[r2SCAN+rVV10] P42/nmc tetragonal modification of HfO2, clamped to the polar phase's (011) plane at +2% biaxial strain, in its own lowest orientation (remark: this method missed its lab check; the tetragonal cell is distorted, and is tetragonal only on average): mean static permittivity (at fixed strain) = 28.3, static permittivity normal to the film (at fixed strain, with its fourfold axis in the film's plane) = 35.7, lowest principal static permittivity (at fixed strain) = 17.4, middle principal static permittivity (at fixed strain) = 31.9, highest principal static permittivity (at fixed strain) = 35.7
[DFT-r2SCAN] cubic Ir (space group Fm-3m, #225), substrate-free layer, 0.22 nm thick, parallel to the (111) plane, 1 atomic layer, 300 K, current along [10-1] (remark: not checked against measurements; the relaxation wasn't fully converged; magnetic here, unlike the bulk, perhaps spuriously): ballistic conductance per width (Fermi level shifted by -0.2 eV) = 8.77 G₀/nm, ballistic conductance per width (Fermi level shifted by -0.1 eV) = 8.85 G₀/nm, ballistic conductance per width (Fermi level shifted by +0.1 eV) = 8.99 G₀/nm, ballistic conductance per width (Fermi level shifted by +0.2 eV) = 8.97 G₀/nm
[HSE06 on r2SCAN geometries] amorphous InGaZnO4 (cooled at 270 K/ps), In atom (bonded to 5 O at 2.02 to 2.23 Å), defect-free, quenched sample 4 (remark: such values missed their lab check, which had only other elements; a learned potential made the glass; the sign means little, as η is near 1): quadrupole coupling C_Q of ¹¹⁵In = -207 MHz
[optB88-vdW//rev-vdW-DF2] dissociation of adsorbed AlH(CH3)2I into adsorbed AlH(CH3)2 and an adsorbed I atom on Al-terminated γ-TiAl(110) (remark: the same calculation in rev-vdW-DF2 missed its lab check; an adsorbate has partly split; only an estimate, as no saddle converged): activation barrier from the adsorbed reactant = 0.21 eV
[PBEsol on r2SCAN geometries] tetragonal IrO2 (space group P42/mnm, #136), solute Al atoms, rich limits set by the pure elements or spontaneous vacancies, ignoring other compounds (remark: the same calculation in r2SCAN missed its lab check): equilibrium activation energy of diffusion by Ir vacancies, from its most stable site (Ir-rich) = 7.68 eV, equilibrium activation energy of diffusion by Ir vacancies, from its most stable site (O-rich) = 5.03 eV
[DFT-r2SCAN] amorphous phase of In-Ga-Zn-O with 3:1:2 cation stoichiometry, In atom (bonded to 6 O; 2.66 Å from the defect) at interstitial H (charge +1; as a hydroxyl; nearest metals Zn at 2.3 Å, Zn at 2.3 Å, Zn at 2.5 Å, In at 2.6 Å and In at 2.7 Å) (remark: such values missed their lab check, which had only other elements; a learned potential made the glass): quadrupole coupling C_Q of ¹¹⁵In = -116 MHz, field-gradient asymmetry η = 0.67
[DFT-HSE06] beta-Si3N4, Si vacancy defect, charge 0, spin 1, about Cs symmetry, nucleus: Si with 4 N at 1.73 to 1.74 Å, 4.38 Å from the atom with the most spin, mean of 2 alike: net spin on the atom (in its Voronoi cell) = 0.002 electrons, net p spin on the atom (in its PAW sphere) = 0.002 electrons
[DFT-r2SCAN] Sn atom occupying an Ta site in amorphous Ta50Si20N30, mean over sites (remark: not checked against measurements; a learned potential made the glass; some hops differ from the host atom's; sites were chosen for an easy hop of the host's atom): binding energy to a neighbouring Ta vacancy (positive if they attract) = 0.73 eV
[DFT-PBEsol] tetragonal (P42/nmc) Hf0.5Zr0.5O2 with Ce on 18.8% of the cation sites, stress-free, one quasi-random Hf13Zr13Ce6O64 cell (remark: the same calculation in r2SCAN+rVV10 missed its lab check; the tetragonal cell is distorted, and is tetragonal only on average): mean static permittivity (at fixed strain) = 35.7, lowest principal static permittivity (at fixed strain) = 28.0, middle principal static permittivity (at fixed strain) = 33.8, highest principal static permittivity (at fixed strain) = 45.2
[r2SCAN ΔSCF] zinc-blende GaAs, complex of B on the Ga site and O on the As site, charge +1, atom: Ga with 1 O at 1.99 Å and 3 As at 2.42 to 2.55 Å, 2.0 Å from the defect (remark: such values missed their lab check, which had only other elements; one k-point can split like atoms by about 0.3 eV): initial-state part of the Ga 2p shift (relative to the perfect crystal) = 0.42 eV, final-state (screening) part of the Ga 2p shift (relative to the perfect crystal) = 0.21 eV
[ωB97M(2) with measured sublimation enthalpies and rev-vdW-DF2's formation energy of the solid] reaction 3 [AlCl3]2(g) + 1/2 [ScBr3]2(g) + 6 H2(g) → Al3Sc(s) + 3 AlBrCl2(g) + 12 HCl(g) (remark: the same calculation in ωB97M-V missed its lab check): reaction enthalpy at 298 K = 16.62 eV
[r2SCAN+rVV10] MeOH adsorbed on amorphous SiO2 with 2.1 OSiMe3 and 2.1 OH per nm², coverage 0.69 per nm², intact (remark: distant slab atoms move, so it may depend on the cell's size; one small patch, and a learned potential made the glass; the surface is metastable, as it has a lower form): net Bader charge on the adsorbate = 0.02 e, vacuum level shift on adsorption = -0.13 eV
[r2SCAN+rVV10] Hf0.5Zr0.5O2 (polar orthorhombic, Pca2_1) with Al on 6.25% of cation sites and O-site vacancies of which 1.56% of O sites are compensating and 1.56% uncompensated, stress-free, one quasi-random Hf15Zr15Al2O62 cell (remark: not checked against measurements): mean static permittivity (at fixed strain) = 24.5, mean optical permittivity = 4.99, static permittivity along the long axis a (at fixed strain) = 20.6, static permittivity along b (at fixed strain) = 25.0, static permittivity along the polar axis c (at fixed strain) = 27.7
[rev-vdW-DF2] TaHCl4(ads) → TaCl4(ads) + H(ads) on Al-terminated Al3Ta(110) (remark: this method missed its lab check): activation barrier from the adsorbed reactant = 0.32 eV
[r2SCAN molecular dynamics] MgO (space group Fm-3m), recoiling O atom, bonded to 6 Mg, 184-atom cell at 0 K, kicked about 3° off [111], 53° from pointing at a bonded neighbour, on a line that passes 0.2 Å from the Mg atom 3.6 Å ahead (remark: this method missed its lab check in oxides; from the kinematics of one head-on collision with a free atom): minimum Xe ion energy to give the threshold recoil (for any lasting damage) = 167 eV, minimum electron energy to give the threshold recoil (for any lasting damage) = 350 keV
[HSE06 ΔSCF on r2SCAN geometries] 4H-SiC, complex of an interstitial H atom and an interstitial H atom, 4H polytype, charge 0, atom: Si with 4 C at 1.87 to 1.92 Å, 1.9 Å from the defect (remark: such values missed their lab check; the frozen core may make Si's shifts 10 to 20% too large): core-level Si 2p binding-energy shift (relative to the same site in the perfect crystal) = 0.08 eV, core-level Si 2p binding-energy shift (relative to the mean over Si's sites in the perfect crystal) = 0.10 eV
[r2SCAN ΔSCF on r2SCAN+rVV10 geometries] fluorine-passivated Si(100)-2×1 surface with a single F on every dimer atom, N atom (in C5H5N; bonded to 2 C, and to Si of the surface) of reacted pyridine (inserted into a surface Si-Si bond), coverage 0.85 per nm² (remark: not checked against measurements; other products may be lower): core-level N 1s binding-energy shift (relative to N bonded to 2 C in gaseous pyridine) = 0.14 eV, initial-state part of the N 1s shift (relative to N bonded to 2 C in gaseous pyridine) = 2.49 eV, final-state (screening) part of the N 1s shift (relative to N bonded to 2 C in gaseous pyridine) = -2.35 eV
[RPBE] AsH3 adsorbed on bare Ru(0001), coverage 0.99 per nm², reacted: split into As (on Ru) and 3 × H (on Ru), 3 As-H bonds opened (remark: the same calculation in r2SCAN+rVV10 missed its lab check; other products may be lower): reactive adsorption energy from the gas (negative if exothermic) = -3.48 eV
[PBEsol on r2SCAN geometries] amorphous SiO2 MIM capacitor with Pt(111) electrodes, model's 72 O atoms bonded to two Si in the amorphous SiO2 in a stack (remark: atoms' shifts narrowly missed their lab check; one small model of the interface; the stack has a lower, rebuilt form; the shift's zero is unsure by a few tenths of an eV): mean initial-state O 1s binding-energy shift (relative to the mean line 3 to 5.5 Å from the metal in the amorphous SiO2) = -0.01 eV, lowest initial-state O 1s binding-energy shift (relative to the mean line 3 to 5.5 Å from the metal in the amorphous SiO2) = -0.50 eV, highest initial-state O 1s binding-energy shift (relative to the mean line 3 to 5.5 Å from the metal in the amorphous SiO2) = 0.27 eV
[CCSD(T)//ωB97X-D3(BJ)] gas-phase ion-pair formation e⁻ + Si(iPr)Cl3 → SiCl3⁻ + iPr⁺ + e⁻ (remark: not checked against measurements): thermochemical threshold energy at 0 K = 8.30 eV
[ωB97X-D3(BJ)] gaseous MoCl4(OEt)⁻, triplet, anion of: tetrachloro(ethoxo)molybdenum: zero-point energy = 2.070 eV
[ωB97M-V//ωB97X-D3(BJ)] the gas-phase ion-pair formation e⁻ + Ga(SiH3) → Ga⁺ + SiH3⁻ + e⁻ (remark: not checked against measurements): thermochemical threshold energy at 0 K = 6.73 eV
[r2SCAN+rVV10//rev-vdW-DF2] the reaction cyclo[C(CH2CH3)(SiCl3)CHCHCHCH]* → (EtCp)* + SiCl3* on Ru/Si-terminated CsCl-type RuSi(110) (remark: not checked against measurements): reaction energy (each species adsorbed separately) = -1.55 eV
[r2SCAN+rVV10] a 5-atom Pt cluster on W(110), lowest flat-lying form: shortest Pt-Pt distance within the cluster = 2.71 Å, shortest distance to a surface W atom = 2.52 Å, net Bader charge on the cluster = -3.68 e, net Hirshfeld spin moment on the cluster = 0.0 μB, adhesion energy against the free cluster frozen in this shape (positive if bound) = 26.41 eV
[DFT-r2SCAN] amorphous Ga-Zn oxide (Ga:Zn = 1:5), Zn atom (bonded to 3 O; 3.84 Å from the defect) at interstitial H (charge -1; as H on metal; nearest metals Ga at 1.6 Å, Zn at 2.0 Å, Zn at 2.8 Å, Zn at 2.9 Å and Zn at 3.1 Å) (remark: not checked against measurements; a learned potential made the glass; usually not the lowest form at this charge; includes a lasting rearrangement of the glass; without the cell's charged background, about 0.2 eV higher per unit of positive charge; with the core hole its sign may differ): initial-state Zn 1s binding-energy shift (relative to its element's mean in the defect-free film) = 0.63 eV, initial-state Zn 1s binding-energy shift (relative to the same atom without the defect) = 0.09 eV
[CCSD(T)//ωB97X-D3(BJ)] gas-phase dissociative ionization e⁻ + SiHMe3 → SiMe3⁺ + H + 2 e⁻ (remark: not checked against measurements): thermochemical threshold energy at 0 K = 10.27 eV
[rev-vdW-DF2] CH2CH* on tetragonal MoSi2(110) (Mo/Si termination) (remark: this method missed its lab check): formation energy (against CH4(g) and H2(g)) = 1.55 eV
[PW6B95-D3(BJ)//ωB97X-D3(BJ)] metathesis reaction NbBr5 + Si2H6 → NbHBr4 + SiH3SiH2Br in the gas phase (remark: not checked against measurements): activation enthalpy at 298 K (from separated reactants, singlet path) = 51.4 kJ/mol
[r2SCAN+rVV10 on rescaled r2SCAN geometries] cubic AlRh (space group Pm-3m, #221), F bound to the Al vacancy, F next to 8 Rh and 6 Al, including the vacancy's formation, F taken from F2 gas, removed Al referred to the pure element (remark: not checked against measurements): solution energy (without zero-point energy) = 1.36 eV, solution energy (with zero-point energy from r2SCAN) = 1.36 eV
[r2SCAN+rVV10] tetragonal (P42/nmc) Hf0.5Zr0.5O2 with uncompensated vacancies on 3.12% of the O sites, clamped to the polar phase's (001) plane at 0% biaxial strain, in its own lowest orientation, one quasi-random Hf16Zr16O62 cell (remark: not checked against measurements): shortest edge of the pseudocubic cell = 5.041 Å, middle edge of the pseudocubic cell = 5.054 Å, longest edge of the pseudocubic cell = 5.247 Å
[r2SCAN+rVV10] free-standing (101) slab of nonpolar orthorhombic (Pbcn) Hf0.5Zr0.5O2 with 12 cation layers, indexed on a 4.9 × 5.7 × 5.2 Å cell, Hf and Zr in alternate planes, bare (remark: not checked against measurements): effective coordination number in cation layer 1 (counted from the face with the higher vacuum level) = 5.6, effective coordination number in cation layer 2 (counted from the face with the higher vacuum level) = 5.8, effective coordination number in cation layer 3 (counted from the face with the higher vacuum level) = 5.7, effective coordination number in cation layer 4 (counted from the face with the higher vacuum level) = 5.9, effective coordination number in cation layer 5 (counted from the face with the higher vacuum level) = 5.8, effective coordination number in cation layer 6 (counted from the face with the higher vacuum level) = 5.8
[ωB97M-V/SMD//B3LYP-D4 with no outer waters] [Ni(C2H8N2)(H2O)4]²⁺ dissolved in water, octahedral, triplet, ligand bound by 2 amine N; ligand, in any protonation state: ethylenediamine: Wiberg bond order from Ni to the ligand's amine N = 0.24, Wiberg bond order from Ni to water = 0.15